Computed values

Formula, Symmetry, System, Method, Remark, Result
"aqueous conversion of [Ce(C2H3O2)3(H2O)4] (distorted tricapped trigonal prismatic, doublet, ligand bound by 5 carboxyl O) to [Ce(C2H3O2)3(H2O)5] (capped square antiprismatic, doublet, ligand bound by 4 carboxyl O)", -, "balanced by liquid water; ligand, in any protonation state: acetate", r2SCAN-D4/SMD//B3LYP-D4 with no outer waters, "not checked against measurements; Ce's f orbital was held fixed, which can move it by several kJ/mol", ΔG° at 25 °C 7.5 kJ mol⁻¹
Si_Hf–V_O pair at the 180° domain wall lying in the (100) plane of the polar o-phase (Pca2₁) of HfO₂, -, "tetragonal mode flipped across the wall, polar layers aligned, charge state 0, fractional positions (0, 0, 0) and (0.25, -0.25, 0.25) in the non-polar parent cell, O site of coordination 3, 1 defect per 51 Å² of wall", HSE06 on r2SCAN+rVV10 geometries, not checked against measurements; the defect partly reverses its neighbours, absolute difference in defect energy between the two domains 0.030 eV
α-quartz GeO2, P3121, "Al on Ge's site next to interstitial H, charge +1, spin 1/2, about C1 symmetry", PBEsol on HSE06 geometries, "HSE06, which gave the structure, may spread the hole too far", integrated spin density summed over all Al sites -0.01 electrons; integrated spin density summed over all Ge sites -0.01 electrons; integrated spin density summed over all H sites 0.00 electrons; integrated spin density summed over all O sites 1.02 electrons
one additional O atom incorporated in an amorphous W₂C matrix, -, "2.02, 2.05, 2.09 and 2.16 Å from four nearby tungsten atoms, at one cell's lowest-energy site", r2SCAN, "a most stable site has a host atom moved to another place, and a lower one may have been missed; a learned potential made the glass", "oxygen vibrational wavenumber in the fixed host (lowest of three modes) 373 cm^-1; ν2 of O (fixed host, ν1 ≤ ν2 ≤ ν3) 516 cm^-1; ν_max of the three O modes (host fixed) 636 cm^-1"
amorphous InGaZnO_x (In/Ga/Zn molar ratio 4/2/3), -, "O atom (bonded to 1 In, 1 Ga and 1 Zn; 3.67 Å from the defect) at an O vacancy holding one H (charge -1; as H on metal; the missing O was bonded to 2 In and 1 Ga; nearest metals In at 1.8 Å, In at 1.8 Å, Ga at 2.1 Å, In at 3.1 Å and Ga at 3.2 Å)", HSE06 on r2SCAN geometries, "such values missed their lab check; a learned potential made the glass; it may ionize in a larger cell; metals trap two of the electrons, and in HSE06 such forms are almost never as stable as charge +1", C_Q(¹⁷O) 4.41 MHz
"Ta(NMe2)5 adsorbed on chlorinated monoclinic HfO2(-111), with 2.3 terminal Cl and 6.9 bridging Cl per nm²", -, "coverage 0.76 per nm², intact", ωB97M-V//r2SCAN+rVV10, not checked against measurements, adsorbate binding energy Eb (more negative = stronger binding) -0.87 eV
"Ge(100)-(2×1), with one OH and one H on each dimer, and every OH on the same side of the row", -, "band of the Ge-O stretch of OH bonded to Ge (4 modes per cell) at the reacting site before the step O-H* + SiMe3(NMe2) → O-SiMe3* + HNMe2, 1.3 nm² cell", r2SCAN+rVV10, -, intensity-weighted mean harmonic frequency 658 cm^-1; harmonic frequency of the deuterated isotopologue (D replacing H) 644 cm^-1
monoclinic ZrO₂, "P2₁/c, monoclinic", "complex formed by a Ga dopant on a Zr site and a Si dopant on a Zr site (GaZr–SiZr), charge 0, spin 1/2, about C1 symmetry, nucleus: Si with 4 O at 1.64 to 1.66 Å, part of the defect, 2.88 Å from the atom with the most spin", PBEsol on HSE06 geometries, "a lower, rearranged state exists", net unpaired spin inside the atomic Voronoi polyhedron -0.003 electrons
gaseous B(vinyl)3, -, name: trivinylborane, binary-encounter-Bethe (BEB) theory on G0W0 levels//ωB97X-D3(BJ), not checked against measurements, total ionization cross section at an incident electron energy of 10 eV 0.0108 Å²; total ionization cross section at an incident electron energy of 12 eV 0.836 Å²; total ionization cross section at an incident electron energy of 15 eV 2.85 Å²; total ionization cross section at an incident electron energy of 20 eV 6.79 Å²; total ionization cross section at an incident electron energy of 30 eV 12.6 Å²; total ionization cross section at an incident electron energy of 50 eV 17.1 Å²
a free-standing (100) film of 6 cation layers cut from antipolar orthorhombic (Pbca) Hf0.5Zr0.5O2, -, "indexed on a 10.0 × 5.2 × 5.1 Å cell, Hf and Zr in alternate planes, with 2 × (O replaced by NH) on each face per 27 Å² cell", r2SCAN on r2SCAN+rVV10 geometries, not checked against measurements; the bare film is only metastable, "E_sub per O replaced by NH (referenced to the clean slab, NH₃ consumed, H₂O formed, negative if favored) 0.936 eV"
antipolar orthorhombic (Pbca) HfO2 with K on 6.25% of the cation sites and compensating vacancies on 4.69% of the O sites, -, "stress-free, one quasi-random Hf30K2O61 cell", r2SCAN, not checked against measurements, "smallest pseudocubic lattice constant 5.002 Å; pseudocubic lattice parameter bpc, with apc ≤ bpc ≤ cpc 5.128 Å; longest pseudocubic lattice constant 5.247 Å"
second transition state in the aqueous cleavage of the Si-O bond of SiF3-OZr(OH)3 (a cluster model of a silicate of Zr) by OH⁻, -, "3 further explicit waters, etchant at 1 mol/L, associative path; at this point: 2 H transfers", ωB97M-V/SMD//B3LYP-D4, -, Wiberg index of the scissile Si–O bond to the leaving group 0.70; intrinsic atomic orbital (IAO) charge on the Si center 1.98 e; net atomic charge of the leaving O from IAO population analysis -0.94 e
HfO₂ (amorphous) on MoS₂ (monolayer), -, Hf atom (bonded to 5 O at 1.94 to 2.55 Å and 1 S at 2.92 Å; 2.0 Å from the defect's centre; 1.4 Å into the amorphous HfO2 from the interface) at an O dangling bond (backed by two Hf) (charge -1; 1.2 Å into the amorphous HfO2 from the interface) in a stack, HSE06 ΔSCF on HSE06+D3(BJ) geometries, atoms' shifts narrowly missed their lab check; one small model of the interface; the frozen core made Hf's shifts 21% too large in test molecules, Hf 4f chemical shift from the average binding energy in the bulk-like region of the amorphous HfO₂ in the absence of the defect -0.87 eV
Hf substituted at the W position in non-crystalline W₄N, -, average over sites, PBEsol on r2SCAN geometries, not checked against measurements; a learned potential made the glass; some hops don't start from their lowest state; sites were chosen for an easy hop of the host's atom, barrier to jump into a neighbouring W vacancy 0.14 eV
hydroxylated α-Al₂O₃(0001) surface (15.3 bridging OH nm⁻²), -, "reaction O-AlEt2* + O3 → O-AlEt(CH2CH2-OOOH)* (oxidant's insertion; following O-H* + AlEt3 → O-AlEt2* + C2H6; the grafted Al is bonded to one O and one OH of the surface), 1.37 nm² supercell", HSE06-D3(BJ)//r2SCAN+rVV10, not checked against measurements; its electronic state is in doubt, binding energy before reaction (negative if bound) -0.18 eV
"Si(111), with one OH on each top Si atom", -, "surface Si atom (bonded to 3 Si, and to O of the adsorbate; 2.4 Å below the adsorbate-free surface's top heavy atom) beside reacted MoO2Cl2 (split into Cl2MoO (on O) and O (on Si)), coverage 0.87 per nm²", PBEsol ΔSCF on r2SCAN+rVV10 geometries, "its lab check passed, but had no case like this; an idealized termination; other products may be lower", BE(Si 2p3/2) relative to E_vac of the surface prior to adsorption (single-line experimental calibration) 104.40 eV; Si 2p3/2 CLS relative to the substrate component 0.65 eV
SiH₂I on EtCp-precovered (1.9 nm⁻²) Ni/Si-terminated NiSi(111), -, supercell area of 1.54 nm², optB88-vdW//rev-vdW-DF2, the same calculation in rev-vdW-DF2 missed its lab check on clean surfaces, "formation energy (gas-phase references: SiH₄, HI, H₂) -1.97 eV"
SiO₂ film on the Si(111) substrate in model 2, -, Si atom (bonded to 3 O at 1.59 to 1.89 Å and 1 Si at 2.35 Å; 3.3 Å from the defect's centre; 0.6 Å into the amorphous SiO2 from the interface) at a Si dangling bond (backed by three O) (charge +1; 1.0 Å into the amorphous SiO2 from the interface) in a stack, HSE06 ΔSCF, atoms' shifts narrowly missed their lab check; one small model of the interface; the frozen core made Si's shifts 12% too large in test molecules, Si 2p chemical shift relative to the same atom in the absence of the defect 1.24 eV
clean InAs(110), -, "neutral Ge atom on In's site, 1.57 nm² cell", r2SCAN+rVV10, this method missed its lab check, "ΔE_seg(L6→L1, the top layer), negative for favourable segregation -0.50 eV; total-energy difference E_2nd layer − E_6th layer -0.11 eV; segregation energy from the sixth atomic layer to the third atomic layer, negative if favourable -0.08 eV; E_seg, 6th → 4th layer (negative if favorable) -0.01 eV"
"gallium zinc oxide (amorphous, 2 Ga per 1 Zn)", -, "O atom (neighbours Ga at 1.91 Å (which has 4 O), Zn at 1.96 Å (4 O), Zn at 1.99 Å (4 O), Ga at 2.06 Å (4 O); 2.86 Å from the defect) at interstitial H (charge -1; as H on metal; nearest metals Ga at 1.6 Å, Zn at 2.1 Å, Ga at 2.3 Å, Ga at 2.9 Å and Ga at 3.1 Å)", LAK ΔSCF on r2SCAN geometries, "not checked against measurements; a learned potential made the glass; usually not the lowest form at this charge; includes a lasting rearrangement of the glass; without the cell's charged background, about 0.2 eV higher per unit of positive charge", O 1s XPS binding energy shift vs. the mean over O atoms in the defect-free film -0.11 eV
"GaAs:Hg (F-43m, N_Hg = 6.9×10²⁰ cm⁻³, 3.12% of Ga sites)", -, "neutral dopants in a periodic supercell, undoped r2SCAN lattice parameters, without SOC", TASK on r2SCAN geometries, not checked against measurements, EV(doped) − EV(undoped) with the host cores aligned 0.168 eV; retained spectral weight at the valence band maximum (VBM) 88 %; projection of the VBM state onto Hg 5.0 %; doping-induced conduction band edge shift (aligned at the host cores) 0.035 eV; CBM spectral weight 96 %; Hg-projected weight of the conduction-band edge 0.4 %
"OH/H-terminated AlN(10-10), with one OH per surface Al and one H per surface N", -, "reaction O-H* + Ti(NMe2)4 → O-Ti(NMe2)3* + HNMe2 (first ligand exchange), 0.93 nm² supercell", HSE06-D3(BJ)//r2SCAN+rVV10, not checked against measurements, binding energy before reaction (negative if bound) -1.03 eV
"WOF₄* dissociation to WOF₃* + F* over F-precovered (14.5 nm⁻²), Si-terminated tetragonal WSi₂(112)", -, supercell area of 1.24 nm², rev-vdW-DF2, "this method missed its lab check on clean surfaces' barriers; the surface itself rearranges; the layer has a lower arrangement that the search missed; the layer rearranges into a higher form than its reference, and a lower one may exist; may include a further rebuilding of the surface", Ea from the adsorbed reactant 1.97 eV
oxygen vacancy (V_O) close to the interface between amorphous La₂O₃ and amorphous HfO₂, -, "within a-La₂O₃, 5.7 Å beyond interface 1, first shell of 4 La", r2SCAN, one site in one model; a metastable level in HSE06; the glass itself may hold the carrier; the defect moves or rebonds away from this site; a nearby site is lower; a lower state of another sort isn't counted; not converged with the cell's size; a lower structure may be missing; the same calculation in HSE06 missed its lab check, defect level (+2/+1) above EV of a-La₂O₃ 3.49 eV
rhombohedral AlLaO₃, "R-3c, rhombohedral", "Cu dopant on an Al site (CuAl), N↑ − N↓ equivalent to 0 μB at q = +2 and 1 μB at q = +1", DD-r2SCAN, the spin is unsure, mass-weighted displacement ΔQ between charge states +2 and +1 1.57 amu^½ Å; ΔR_max between charge states +2 and +1 0.12 Å
4H-SiC, "P6₃mc, hexagonal", "complex formed by a Cl dopant on a C site and a vanadium dopant on a Si site, 4H polytype, charge +2, spin 1, on the quasi-cubic site of C and the quasi-cubic site of Si, about C3v symmetry, nucleus: C with 3 Si at 1.84 to 1.85 Å and 1 V at 1.98 Å, 1.98 Å from the atom with the most spin, mean of 3 alike", r2SCAN on HSE06 geometries, -, net unpaired spin inside the atomic Voronoi polyhedron 0.006 electrons
CdMg₃Te₄, "P-43m, cubic", "As dopant on a Mg site (AsMg), ordered phase of the alloy", G0W0 from r2SCAN + r2SCAN+rVV10 relaxation energies, "spin-orbit coupling matters here, and is left out; a charge may not be stable; the host's gap may be too narrow; not converged with the cell's size; not checked against measurements", (−1/−2) thermodynamic transition level above the valence band edge 3.19 eV
short-circuited metal/insulator/metal stack of monoclinic P21/c ZrO₂(001) with O-terminated IrO₂(100) contacts on both sides, -, "8 cation planes thick, clamped to the polar phase's lattice, twofold axis a along the polar phase's long axis, rutile IrO2 strained to fit the film, single domain", LDA on r2SCAN+rVV10 geometries, not checked against measurements; an electrode reconstructed; an electrode reconstructed in the reference capacitor; an interface reacted in the reference capacitor; the film didn't stay polar in the reference capacitor, energy relative to the same capacitor with a film that started polar 48 meV per formula unit
"indium gallium oxide (amorphous, 2 In per 1 Ga)", -, "In atom (bonded to 5 O at 2.05 to 2.34 Å), pristine, quenched model 4", HSE06 on r2SCAN geometries, "such values missed their lab check, which had only other elements; a learned potential made the glass", ¹¹⁵In NQCC (C_Q) -357 MHz
pristine GaN(10-10), -, "surface Ga atom (bonded to 3 N, and to O of the adsorbate; level with the adsorbate-free surface's top heavy atom) beside intact adsorbed HCOOH, adsorption density 1.01 nm⁻²", HSE06 ΔSCF on r2SCAN+rVV10 geometries, "its lab check passed, but had no case like this; at best metastable, as a reacted form is lower", Ga 2p3/2 CLS relative to the substrate component 0.42 eV
amorphous In-Zn oxide (In:Zn = 1:2), -, "Zn atom (bonded to 4 O at 1.87 to 2.09 Å), defect-free, quenched sample 4", HSE06 on r2SCAN geometries, such values missed their lab check; a learned potential made the glass, C_Q(⁶⁷Zn) -23.8 MHz
a-Mo₃₆Si₂₄O₄₀, -, prepared by the melt-quenching technique, LDA on PBEsol geometries, "its elements have begun to separate, so it may depend on the cell's size; a learned potential made the glass", g(EF) 0.34 states/(eV atom)